optB88-vdW predicts that BiAu4Sr4Sb (P4/m) (remark: doubtful: it includes the strain energy of another functional's geometry) has an energy of formation of -0.85 eV/atom.

HSE gives a slab model of the (101) surface of Al6Ta (film thickness ~8 Å, {771}-oriented with respect to the parent cubic axes) a work function of 3.98 eV.

r2SCAN+D3(BJ)-ATM gives neutral V_S (5-fold site) in YLa6S8 (I4/mmm) (30-atom host supercell) a density of states within about 0.4 eV of the Fermi level of 0.479 states/eV per atom.

r²SCAN predicts that a neutral Ca-on-Zr antisite in CaZrF6 (Cmme) (32-atom cell) has a net spin moment of the cell of 2 μB.

r²SCAN gives a (11-20)-oriented surface of AlHf4C2Te (P-6m2) (film thickness 5.0 Å) a density of states within about 0.2 eV of the Fermi level of 0.611 states/eV per atom.

r2SCAN+SOC gives Cs2TcFCl5 (I4mm) an energy of formation of -1.72 eV/atom.

GGA-PBEsol predicts that Ti2HfSb (Cmcm) (remark: without LO-TO splitting) has a top optical phonon of 292 cm-1.

v2-sregTM gives SrIr2B2 (Fddd) a density of states within about 0.4 eV of the Fermi level of 0.187 states/eV per atom.